Simulation summary

Within GGA-PBEsol, LiCu4Ge [F-43m] is found to have a formation energy of 0.0 eV per atom.
Within r²SCAN, Nb9VO25 [I-4] is found to have an energy of the cheapest swap of two unlike atoms of 1.07 eV.
a trigonal Ti6Cu8O3(2-1-12) slab [P-3, no. 147] was studied in r²SCAN, where its work function equals 3.8 eV.
hexagonal Eu3ClF6 [P6_3/m, no. 176] was studied in r²SCAN, where its shear modulus equals 32 GPa and its Young's modulus equals 83 GPa.